Simulation summary

DFT-r2SCAN gives the titanium gallium nitride Ti₄GaN₂ (space group P6₃/mmc) a volume per atom of 12.7 A^3/atom.
DFT-r2SCAN predicts that the Tc-Fe compound Tc₃Fe₁₃ (space group Amm2) has a volume per atom of 12.2 A^3/atom.
DFT-r2SCAN predicts that Sc₄Se₃S (space group Cmmm) has a volume per atom of 19.7 A^3/atom.
DFT-r2SCAN predicts that the lanthanum copper oxide LaCu₃O₄ (space group Pm3̄n) has a volume per atom of 11.9 A^3/atom.
r2SCAN+rVV10 gives Hf₂BBi (space group P6₃/mmc) a volume per atom of 19.0 A^3/atom.
DFT-r2SCAN predicts that the La-Zn-Ga compound La₃Zn₂Ga₉ (space group Immm) has a volume per atom of 20.2 A^3/atom.
r2SCAN+rVV10 predicts that the copper mercury aluminum selenide CuHg₂AlSe₄ (space group I4̄) has a volume per atom of 24.8 A^3/atom.
DFT-r2SCAN gives the Hf-Pt-Sn compound HfPt₆Sn (space group P4/mmm) a volume per atom of 16.2 A^3/atom.